DFT results

| formula | space group | system | functional | remark | result |
|---|---|---|---|---|---|
| tetragonal Ti2W2C3 | I4/mmm | - | LAK | - | density of states within about 0.2 eV of the Fermi energy 0.479 states/eV per atom |
| B1 CdSe | - | (001) in-plane biaxial strain of +1% | r2SCAN+D3(BJ) | - | density of states within about 0.2 eV of the Fermi energy 0.168 states/eV per atom; ⟨vF⟩ 3.127 10⁵ m/s; energy difference ΔE with respect to the unstrained lattice 1.595 meV atom⁻¹; ⟨σ∥⟩ (tension positive) 1.331 GPa |
| trigonal Pt3Cu2 | P-3m1 | - | LAK | - | density of states within about 0.2 eV of the Fermi energy 0.720 states/eV per atom |
| orthorhombic RePd2 | Cmcm | - | HISS | - | density of states within about 0.2 eV of the Fermi energy 0.422 states/eV per atom |
| Y3CoAl3Sn2 | P-62m | - | MS2 | - | density of states within about 0.2 eV of the Fermi energy 0.278 states/eV per atom |
| cubic ScAgZnAl | F-43m | - | PBEsol+SOC | - | density of states within about 0.2 eV of the Fermi energy 0.303 states/eV per atom; ⟨vF⟩ 7.906 10⁵ m/s |
| monoclinic PdPt7Ge2 | Cm | - | DFT-LDA | doubtful | density of states within about 0.2 eV of the Fermi energy 0.580 states/eV per atom |
| MgZr3N | Pmmm | -3.6% uniaxial strain along [100] | DFT (r2SCAN) | - | density of states within about 0.2 eV of the Fermi energy 0.619 states/eV per atom; energy difference ΔE with respect to the unstrained lattice 16.06 meV atom⁻¹; uniaxial tensile stress (negative in compression) -7.144 GPa |
| tetragonal SrPtGe3 | I4mm | uniaxially strained by +3.6% along [001], zero transverse strain | hybrid DFT (HSE06) | - | density of states within about 0.2 eV of the Fermi energy 0.274 states/eV per atom; energy difference ΔE with respect to the unstrained lattice 11.26 meV atom⁻¹; uniaxial tensile stress (negative in compression) 4.637 GPa |
| cubic Zr6PtPd | Pm-3 | - | hybrid DFT (HSE06) | - | density of states within about 0.2 eV of the Fermi energy 0.761 states/eV per atom |
| monoclinic CoInSi | P2_1/m | - | hybrid DFT (HSE06) | - | density of states within about 0.2 eV of the Fermi energy 0.396 states/eV per atom |
| cubic La7Al | Fm-3m | - | DFT (PBEsol) | - | density of states within about 0.2 eV of the Fermi energy 1.224 states/eV per atom |